With r2SCAN meta-GGA, we obtain for Nb5VGe5 in I222, no. 23 a density of 8.24 g/cm³, an energy above competing phases of 24 meV/atom, a cohesive energy of 5.57 eV/atom and a states at Fermi level of 0.60 per eV per atom.
Calculations on Sb4SiTe7 in P-3m1, no. 164 with r2SCAN+D4 yield a density of 6.19 g/cm³ and an energy above competing phases of 66 meV/atom.
With r2SCAN meta-GGA, we obtain for orthorhombic Cu2ZnGeS4 a formation energy of -0.56 eV/atom.
Calculations on the (001) surface of BaSrZr2Nb2Ge2O2 in P4/nmm with r2SCAN meta-GGA yield a work function of 2.74 eV.
With a fit to the RPA's screening (on r2SCAN's bands), we obtain for AgIn2PN4 in Pmn21, no. 31 an inverse range of the screening of 1.40 Å⁻¹.
Calculations on Li3In5O9 in Cm, no. 8 with HSE06 hybrid DFT yield a calculated least direct gap of 3.04 eV and a calculated band gap with spin-orbit coupling of 3.04 eV.
Calculations on Y10Pt5Sb in P4/nbm, no. 125 with r2SCAN meta-GGA (remark: the magnetic order is undecided) yield a net magnetic moment of 0.06 μB/atom.
Calculations on H in an interstitial position (H_i) in BaHfV2O8 in C2/m, no. 12 with the study of a defect (r2SCAN, against HSE06's band edges) yield a defect's formation energy in mid-gap, under the growth that favours it of -0.14 eV.